First-principles data

* low-density amorphous structure of InGaZnO₄ at 5.53 grams per cubic centimetre, In atom (bonded to 5 O; 3.81 Å from the defect) at an O vacancy holding one H (charge +1; as H on metal; the missing O was bonded to 3 Ga and 1 Zn; nearest metals Ga at 2.1 Å, Zn at 2.2 Å, Ga at 2.4 Å, Ga at 2.5 Å and Ga at 3.1 Å): r2SCAN meta-GGA (remark: such values missed their lab check, which had only other elements; a learned potential made the glass; the structure isn't a minimum in HSE06) ¹¹⁵In quadrupolar coupling constant C_Q 115 MHz, asymmetry parameter η of the electric field gradient tensor 0.80